{"formula": "trigonal Ge5Si7", "sg": "P3m1", "xc": "PBE+D2", "electron effective mass m* [m_e]": 0.25}
{"formula": "monoclinic Mo4S5Se3", "sg": "Pm", "case": "-1.6% isotropic strain within the (001) plane", "xc": "PBE+D3(BJ)", "remark": "doubtful", "electron effective mass m* [m_e]": 0.64}
{"formula": "orthorhombic LiLa4AuO8", "sg": "Cmmm", "case": "uniaxial strain ∥ [001]: +1.5%", "xc": "PBEsol", "electron effective mass m* [m_e]": 1.23}
{"formula": "orthorhombic Ba2TiSnO6", "sg": "Amm2", "xc": "LDA+U", "electron effective mass m* [m_e]": 0.31}